We ran SevenNet-0 (machine-learned potential) on Cl_Te (site 2 of 4) in ZnHg2STe2 [Cm] (1-in-12 replacement) and found that its substitution energy is -1.2 eV.
When Se_S in Zr2PS2 [R-3m] (1-in-14 replacement) is calculated with DFT-LDA, the density of states within about 0.4 eV of the Fermi level is 0.344 states/eV per atom.
We ran r²SCAN+rVV10 on the (101) PbCaBa surface [P4/nmm] (4.4 Å thick) and found that its computed band gap is 0.3 eV.
When LaRhSi2 [P21/m] is calculated with r²SCAN+rVV10, the density of states within about 0.4 eV of the Fermi level is 0.548 states/eV per atom.
When the (110) AuTa surface [P4/mmm] (12.2 Å thick) is calculated with r²SCAN, the work function is 4.4 eV.
When Fe_W in D019 Ir3W (1-in-6 replacement) is calculated with MACE-MPA-0 (machine-learned potential), the substitution energy is 1.1 eV.
We ran GGA-PBEsol on Zr_Sc in Ga2Cu2ScY [P-3m1] (1-in-6 replacement) and found that its substitution energy is 0.2 eV.
We ran BLYP on the (100) Zn2SnSb2 surface [I4cm] (8.3 Å thick) and found that its work function is 4.4 eV.
We ran HSE on the (110) surface of MgTiTa [P4/nmm] (9.2 Å film) (remark: doubtful: it includes the strain energy of another functional's geometry) and found that its surface energy is 1.8 J/m².
We ran HISS on a sheet of InSiTe3 [C2/m] (2 layers) and found that its electron affinity is 4.4 eV.
When Al_Zn (site 4 of 6) in Zn3MgS2Se2 [P3m1] (1-in-18 replacement) is calculated with AM05 (remark: doubtful: it includes the strain energy of another functional's geometry), the substitution energy is 0.9 eV.
When LuCa2SbO6 [R-3] is calculated with MACE-MPA-0 (machine-learned potential), the shear modulus (Hill average) is 75.50 GPa, the Young's modulus (Hill average) is 190.2 GPa, the elastic constant C11 is 257.6 GPa, the elastic constant C12 is 99.47 GPa, the elastic constant C13 is 71.90 GPa and the elastic constant C33 is 200.6 GPa.
We ran DFT-LDA on Pd_Ir in GaIrFeTi [F-43m] (1-in-8 replacement) (remark: doubtful: the moment doesn't fit the electron count, so bands are partly filled on this k-mesh) and found that its net spin moment of the cell is 0.556 μB and its largest spin moment on one atom is 0.078 μB.
We ran rVV10 on a 2D sheet of Sn3Hf2Se10 [C2/m] (1 layer thick) and found that its density of states within about 0.2 eV of the Fermi level is 0.245 states/eV per atom.
When Rh_Cu (site 2 of 2) in kesterite CZTSe [I-4] (1-in-10 replacement) is calculated with GGA-PBEsol, the computed gap between filled and empty levels is 0.000 eV.
We ran r²SCAN+D4 on AlInBP3 [P3m1] and found that its computed band gap is 0.4 eV.